We ran r²SCAN-D4//ωB97X-D3(BJ) on the gas-phase dissociative electron attachment e⁻ + Zr(OMe)4(NCMe) → Zr(OMe)3(NCMe) + OCH3⁻ (NCMe: acetonitrile) (remark: not checked against measurements) and found that its thermodynamic threshold energy at 0 K is 2.43 eV. We ran HSE on C on N's site next to O on N's site in BN (F-43m) (charge +1, spin 1/2, about C1 symmetry, nucleus: B with 3 N at 1.56 to 1.59 Å and 1 C at 1.57 Å, 1.57 Å from the atom with the most spin) and found that its boron-11 quadrupole coupling constant (QCC) is -1.15 MHz, its asymmetry parameter of the electric-field-gradient (EFG) tensor is 0.29, its Voronoi atomic spin population ρ is 0.003 electrons, its Ns↑ − Ns↓ in the atom's PAW sphere is -0.002 electrons and its p-projected spin magnetization within the atom's PAW sphere is -0.002 electrons. When Li at an interstitial site (Li_i) in orthorhombic Sb2Se3 (Pnma) is calculated with r²SCAN+rVV10 (remark: this charge state isn't settled), the net atomic charge of Li from Bader analysis, defect charge state -1 is 0.87 e. We ran GGA-PBEsol on a 2-atom Bi cluster on bare Ge(100), with buckled dimers (p(2×2)) (lowest form found, unreacted with the surface) (remark: the same calculation in r2SCAN+rVV10 missed its lab check) and found that its per-atom atomization energy of the supported cluster, to free atoms and the bare surface is 3.26 eV. When the gas-phase ion-pair formation e⁻ + MoCl5(OSiMe3) → MoCl4(OSiMe3)⁺ + Cl⁻ + e⁻ is calculated with B2GP-PLYP-D3(BJ)//ωB97X-D3(BJ) (remark: not checked against measurements), the thermodynamic threshold energy at 0 K is 6.33 eV. When the reaction Si* + 4 Hacac(g) → Si vacancy holding 4 H + Si(acac)4(g) at a top Si atom (originally bonded to 4 O) on amorphous SiO2 presenting 1.4 free OH per nm² (1.45 nm² cell) is calculated with HSE06-D3(BJ)//r²SCAN+rVV10 (remark: r2SCAN+rVV10 missed its lab check on which materials etch; a state may be metastable; another Si also takes a fifth neighbour, which the equation doesn't show; one patch of a glass that a learned potential made; the site is in a strained three-membered ring; the surface is metastable, as it has a lower form), the ΔE_rxn per atom removed (overall reaction) is -1.26 eV. We ran r²SCAN+rVV10 on vacancy-compensated Ca-doped wurtzite GaN (Ca on 18.8% of cation sites, vacancies on 6.25% of N sites) (stress-free, one quasi-random Ga39Ca9N45 cell) (remark: this method missed its lab check) and found that its ordinary component of the high-frequency dielectric tensor, E ⊥ c is 6.11 and its out-of-plane optical dielectric constant (parallel to c) is 6.20. We ran RPBE on GB diffusion of Ca in the Σ5 (210)[001] symmetric tilt GB of fcc Rh (remark: the same calculation in r2SCAN missed its lab check) and found that its segregation energy, E_seg, with respect to the most stable bulk site in Rh (negative for attraction) is -1.93 eV.